{"compound": "AsGa", "space_group": "No. 216", "system": "O_i at the Ga-terminated core of the 90° Shockley partial, Burgers vector 1/6⟨112⟩, line along ⟨110⟩, glide plane (111), core structure: glide set, with the double-period reconstruction, one defect per 16.0 Å of line", "method": "r2SCAN meta-GGA", "remark": "this method missed its lab check in Si", "binding energy to the dislocation (positive if they attract, charge 0) [eV]": 1.41}
{"compound": "CSi", "space_group": "No. 186", "system": "Al_i at the 30° C-core Shockley partial in the basal plane, 4H polytype, Burgers vector 1/3⟨1-100⟩, line along ⟨11-20⟩, glide plane (0001), core structure: glide set, with its core atoms paired along the line, one defect per 12.3 Å of line", "method": "r2SCAN meta-GGA", "remark": "this method missed its lab check in Si", "binding energy to the dislocation (positive if they attract, Fermi level 0.44 eV above the valence band) [eV]": 3.01, "binding energy to the dislocation (positive if they attract, Fermi level 1.85 eV above the valence band) [eV]": 6.31}
{"compound": "AsB", "space_group": "No. 216", "system": "Be_i at the As-terminated core of the 90° Shockley partial, Burgers vector 1/6⟨112⟩, line along ⟨110⟩, glide plane (111), core structure: glide set, with the double-period reconstruction, one defect per 13.5 Å of line", "method": "dielectric-dependent r²SCAN hybrid on r²SCAN geometries", "remark": "the same calculation in r2SCAN missed its lab check in Si; the core shifts or is rebuilt, so it depends on the defects' spacing; includes the potential of a charged line, which depends on the cell", "binding energy to the dislocation (positive if they attract, Fermi level 46% of the way up the gap, charge -2 at the core and +2 in the bulk) [eV]": 4.09}
{"compound": "Si", "space_group": "Fd-3m", "system": "interstitial Ge at the 90° Shockley partial, Burgers vector 1/6⟨112⟩, line along ⟨110⟩, glide plane (111), core structure: glide set, with the double-period reconstruction, one defect per 15.4 Å of line", "method": "r2SCAN meta-GGA", "remark": "this method missed its lab check; the core shifts or is rebuilt, so it depends on the defects' spacing", "binding energy to the dislocation (positive if they attract, Fermi level 0.07 eV above the valence band) [eV]": 1.73, "binding energy to the dislocation (positive if they attract, Fermi level 0.59 eV above the valence band) [eV]": 2.26}